| Formula | Space group | System | Theory | Remark | Energy relative to the Pnma structure [meV/atom] |
|---|---|---|---|---|---|
| α-Ca2SiO4 | P-3m1 | - | SevenNet-0 (machine-learned potential) | - | 136.3 |
| CsPbBr3 | I4/mcm | - | PBE+D3 | doubtful: it includes the strain energy of another functional's geometry | 5.85 |
| SbOF | P21/c | - | GGA-PBEsol | doubtful: it includes the strain energy of another functional's geometry | 43.44 |
| rutile (TiO2) | - | - | r²SCAN | - | -52.84 |
| SrZrO3 | Cmcm | - | rigid-ion Morse (force field) | - | 2.60 |
| TlI-type SnS | - | - | rev-vdW-DF2 | - | 9.31 |
| post-perovskite NaMgF3 | - | relaxed from Cmc2_1 | r2SCAN+rVV10 | - | 26.35 |
| CaH2 | Fm-3m | - | revPBE | doubtful: it includes the strain energy of another functional's geometry | 9.12 |
| β-MoGe2 | I4/mmm | - | rSCAN | doubtful: it includes the strain energy of another functional's geometry | 45.17 |
| NiSi | P63/mmc | - | GGA-PBE | doubtful: it includes the strain energy of another functional's geometry | 481.2 |
| LiTaO3 | P4/mbm | - | RPBE | doubtful: it includes the strain energy of another functional's geometry | -31.13 |
| MnAs | P63/mmc | relaxed from P63/mmc | GGA-PBE | doubtful: it includes the strain energy of another functional's geometry | 44.37 |
| GeS | P63mc | - | MS2 | doubtful: it includes the strain energy of another functional's geometry | 219.9 |
| PtSi | P63/mmc | - | GGA-PBEsol | doubtful: it includes the strain energy of another functional's geometry | 121.8 |
| ringwoodite (Mg2SiO4) | - | - | PBE+D4 | doubtful: it includes the strain energy of another functional's geometry | 79.22 |